Computed values

La2Ni3Ga2 [P2_1/m], neutral vacant Ni site (Va_{Ni}) (6-fold site), 28-atom cell, from the pure elements by HSE06 (remark: doubtful: it includes the strain energy of another functional's geometry) => E_f 1.00 eV
Y6As3TeS2 [C2/m], neutral As vacancy (site 2 of 2), 36-atom cell, from the pure elements by HSE06 (remark: doubtful: it includes the strain energy of another functional's geometry) => E_f 4.20 eV
Mo3VS4Te4 [Imm2], neutral vacant Mo site (Va_{Mo}) (4-fold site), 24-atom cell, from the pure elements by HSE06 (remark: doubtful: it includes the strain energy of another functional's geometry) => E_f 3.84 eV
Y3Sc2InN6 [P4mm], neutral Sc-on-Y antisite (site 1 of 3), 48-atom cell, from the pure elements by r2SCAN => E_f -0.33 eV
SrPb3Ti4O12 [Amm2], neutral O self-interstitial (O_{i}), 40-atom cell, from the pure elements by r2SCAN => E_f 1.55 eV
SrSe2 [C2/c], neutral vacant Sr site (Va_{Sr}), 24-atom cell, Se-rich by LDA (remark: doubtful: it includes the strain energy of another functional's geometry) => E_f 2.37 eV
SrNiGe2 [R-3m], neutral vacant Sr site (Va_{Sr}), 32-atom cell, from the pure elements by r2SCAN => E_f 2.94 eV
CrI3 (chromium triiodide) [P-31m], neutral vacant Cr site (Va_{Cr}), 24-atom cell, Cr-rich by HSE06+D3(BJ) (remark: doubtful: it includes the strain energy of another functional's geometry) => E_f 5.55 eV
In8P5Sb3 [Pm], neutral O in an interstitial position (O_{i}), 32-atom cell, from the pure elements by HSE06 (remark: doubtful: it includes the strain energy of another functional's geometry) => E_f -1.70 eV
Sr4PdZn3 [Pmm2], neutral Sr vacancy (next to 2 Pd and 4 Zn), 32-atom cell, from the pure elements by PBEsol => E_f 1.93 eV
Cs2PbCl2At2 [I4/mmm], neutral vacant Pb site (Va_{Pb}), 35-atom cell, from the pure elements by HSE06 (remark: doubtful: it includes the strain energy of another functional's geometry) => E_f 3.85 eV
Rh3InPbS2 [R-3m], neutral vacant Pb site (Va_{Pb}), 28-atom cell, from the pure elements by MS2 (remark: doubtful: it includes the strain energy of another functional's geometry) => E_f 2.90 eV
ZrCuGaGe [P4/nmm], neutral vacant Ge site (Va_{Ge}), 32-atom cell, from the pure elements by optPBE-vdW (remark: doubtful: it includes the strain energy of another functional's geometry) => E_f 2.23 eV
MgAgP [F-43m], neutral antisite P on the Mg sublattice (P_{Mg}), 24-atom cell, from the pure elements by r2SCAN => E_f 3.79 eV
TaW4Mo3 [Pmmm], neutral W vacancy (next to 4 Mo and 4 Ta), 32-atom cell, from the pure elements by LAK (remark: doubtful: it includes the strain energy of another functional's geometry) => E_f 3.07 eV
Ti5Te8 [C2/m], neutral vacant Te site (Va_{Te}) (site 1 of 3), 26-atom cell, Te-rich by r2SCAN+SOC (remark: doubtful: it includes the strain energy of another functional's geometry) => E_f 2.99 eV